Calculated properties

formula, system, theory, In–O(leaving group) distance [angstrom], magnitude of the imaginary wavenumber [cm-1]
second transition state in the aqueous cleavage of the In-O bond of In(OH)F(H₂O)-OIn(OH)₂(H₂O) (a cluster model of In₂O₃) by H₂O₂ (keeping its O-O bond), "3 further explicit waters, etchant at 1 mol/L, a path on which the metal first binds the new group; at this point: In-O breaks", B3LYP-D4/C-PCM, 3.033, 91
second transition state of In-O bond breaking during aqueous etching of In₂O₃ with HCl (modeled by the InCl₂(H₂O)-OIn(OH)₂(H₂O) cluster), "3 further explicit waters, etchant at 1 mol/L, its parts already together, a path on which the metal first binds the new group; at this point: In-O breaks", B3LYP-D4/C-PCM, 3.097, 79